Calculated properties

crystal & case & theory & remark & initial-state O 1s core-level binding energy shift relative to the O average in the defect-free film [eV] & O 1s binding energy shift without final-state effects, relative to the same atom in the absence of the defect [eV] \\
\hline
amorphous In-Zn oxide (In:Zn = 1:2) & O atom (bonded to 4 In; 2.88 Å from the defect) at interstitial H (charge +1; as a hydroxyl; nearest metals Zn at 2.4 Å, Zn at 2.5 Å, Zn at 2.5 Å, In at 2.6 Å and Zn at 2.6 Å) & DFT (r2SCAN) & not checked against measurements; a learned potential made the glass; without the cell's charged background, about 0.2 eV higher per unit of positive charge; with the core hole its sign may differ & -0.04 & 0.05 \\
amorphous InGaZnO4 quenched at 270 K/ps & O atom (bonded to 1 Ga and 2 Zn; 2.88 Å from the defect) at an O vacancy holding one H (charge -1; as H on metal; the missing O was bonded to 1 In, 1 Ga and 2 Zn; nearest metals Ga at 1.7 Å, Zn at 1.9 Å, In at 2.1 Å, Zn at 2.2 Å and Zn at 3.4 Å) & DFT (r2SCAN) & not checked against measurements; a learned potential made the glass; metals trap two of the electrons, and in HSE06 such forms are almost never as stable as charge +1; without the cell's charged background, about 0.2 eV higher per unit of positive charge; with the core hole its sign may differ & -0.46 & -0.21 \\
indium gallium oxide (amorphous, 1 In per 5 Ga) & O atom (bonded to 1 In and 2 Ga; 3.80 Å from the defect) at interstitial H (charge +1; as a hydroxyl; nearest metals Ga at 2.2 Å, Ga at 2.5 Å, In at 2.6 Å, Ga at 2.8 Å and Ga at 3.0 Å) & DFT (r2SCAN) & not checked against measurements; a learned potential made the glass; without the cell's charged background, about 0.2 eV higher per unit of positive charge; with the core hole its sign may differ & 0.04 & 0.33 \\
amorphous In-Zn oxide (In:Zn = 1:3) & O atom (bonded to 2 In and 2 Zn; 2.93 Å from the defect) at an O vacancy holding two H (charge 0; as two H on metals; the missing O was bonded to 1 In and 3 Zn; nearest metals In at 2.0 Å, Zn at 2.1 Å, Zn at 2.1 Å, Zn at 2.3 Å and In at 3.3 Å) & DFT (r2SCAN) & not checked against measurements; a learned potential made the glass; with the core hole its sign may differ & 0.45 & -0.08 \\
amorphous indium gallium zinc oxide with an atomic ratio of In:Ga:Zn = 3:1:2 & O atom (bonded to 2 In and 2 Zn; 2.61 Å from the defect) (the lower in shift of 2 such) at interstitial H (charge -1; as H on metal; nearest metals In at 1.9 Å, In at 2.0 Å, Zn at 2.3 Å, Zn at 2.8 Å and In at 3.2 Å) & DFT (r2SCAN) & not checked against measurements; a learned potential made the glass; usually not the lowest form at this charge; without the cell's charged background, about 0.2 eV higher per unit of positive charge; with the core hole its sign may differ & -0.01 & -0.34 \\
amorphous In-Ga oxide (In:Ga = 1:2) & O atom (bonded to 1 In and 2 Ga; 3.39 Å from the defect) at an O vacancy holding one H (charge +1; as H on metal; the missing O was bonded to 1 In and 3 Ga; nearest metals Ga at 1.9 Å, Ga at 1.9 Å, Ga at 2.4 Å, In at 2.7 Å and Ga at 3.2 Å) & DFT (r2SCAN) & not checked against measurements; a learned potential made the glass; without the cell's charged background, about 0.2 eV higher per unit of positive charge; with the core hole its sign may differ & 0.29 & 0.20 \\
amorphous Ga-Zn oxide (Ga:Zn = 5:1) & O atom (bonded to 3 Ga; 3.56 Å from the defect) at an O vacancy (charge 0; the missing O was bonded to 3 Ga; nearest metals Ga at 1.3 Å, Ga at 1.4 Å, Ga at 3.0 Å, Ga at 3.2 Å and Ga at 3.5 Å) & DFT (r2SCAN) & not checked against measurements; a learned potential made the glass; includes a lasting rearrangement of the glass; with the core hole its sign may differ & -0.36 & 0.12 \\
amorphous In-Ga-Zn oxide (In:Ga:Zn = 3:2:1) & O atom (bonded to 3 In and 1 Zn; 3.24 Å from the defect) at an O vacancy (charge +2; the missing O was bonded to 2 In, 1 Ga and 1 Zn; nearest metals In at 2.4 Å, In at 2.5 Å, Ga at 2.6 Å, Zn at 2.9 Å and Zn at 3.0 Å) & DFT (r2SCAN) & not checked against measurements; a learned potential made the glass; without the cell's charged background, about 0.2 eV higher per unit of positive charge; with the core hole its sign may differ & 0.17 & 0.11 \\
gallium zinc oxide (amorphous, 1 Ga per 5 Zn) & O atom (bonded to 1 Ga and 3 Zn; 3.39 Å from the defect) at an O vacancy holding two H (charge +2; as one H on metal and a hydroxyl; the missing O was bonded to 4 Zn; nearest metals Zn at 1.9 Å, Zn at 1.9 Å, Zn at 2.3 Å, Zn at 2.9 Å and Zn at 3.1 Å) & DFT (r2SCAN) & not checked against measurements; a learned potential made the glass; without the cell's charged background, about 0.2 eV higher per unit of positive charge; with the core hole its sign may differ & 0.41 & 0.08 \\
amorphous In-Ga-Zn oxide (In:Ga:Zn = 1:3:6) & O atom (bonded to 1 In and 2 Ga; 2.39 Å from the defect) at an O vacancy holding one H (charge -1; as H on metal; the missing O was bonded to 1 In, 1 Ga and 2 Zn; nearest metals Zn at 1.6 Å, Zn at 1.8 Å, Ga at 2.2 Å, In at 2.3 Å and Zn at 2.6 Å) & DFT (r2SCAN) & not checked against measurements; a learned potential made the glass; it may ionize in a larger cell; metals trap two of the electrons, and in HSE06 such forms are almost never as stable as charge +1; without the cell's charged background, about 0.2 eV higher per unit of positive charge; with the core hole its sign may differ & -0.19 & -0.42 \\
indium zinc oxide (amorphous, 5 In per 1 Zn) & O atom (neighbours In at 2.03 Å (which has 6 O), In at 2.03 Å (6 O), In at 2.10 Å (6 O); 3.63 Å from the defect) at an O vacancy holding one H (charge -1; as H on metal; the missing O was bonded to 3 In; nearest metals In at 1.8 Å, In at 2.1 Å, In at 2.4 Å, In at 3.4 Å and In at 3.6 Å) & DFT (r2SCAN) & not checked against measurements; a learned potential made the glass; it may ionize in a larger cell; metals trap two of the electrons, and in HSE06 such forms are almost never as stable as charge +1; without the cell's charged background, about 0.2 eV higher per unit of positive charge; with the core hole its sign may differ & -0.58 & -0.54 \\
amorphous Ga-Zn oxide (Ga:Zn = 1:1) & O atom (bonded to 1 Ga and 2 Zn; 3.70 Å from the defect) at an O vacancy holding one H (charge -1; as H on metal; the missing O was bonded to 2 Ga and 1 Zn; nearest metals Ga at 1.4 Å, Ga at 2.0 Å, Zn at 2.0 Å, Ga at 3.3 Å and Ga at 3.5 Å) & DFT (r2SCAN) & not checked against measurements; a learned potential made the glass; metals trap two of the electrons; includes a lasting rearrangement of the glass; without the cell's charged background, about 0.2 eV higher per unit of positive charge; with the core hole its sign may differ & -0.75 & -0.05 \\